{"compound": "trigonal Ne₂Tl₂Ca₇O₈", "space_group": "P3̄m1", "method": "r2SCAN+rVV10", "formation enthalpy [eV atom⁻¹]": -2.53}
{"compound": "monoclinic ZrCu₃Cs₂F₁₂", "space_group": "P2₁/m", "method": "DFT-r2SCAN", "formation enthalpy [eV atom⁻¹]": -2.77}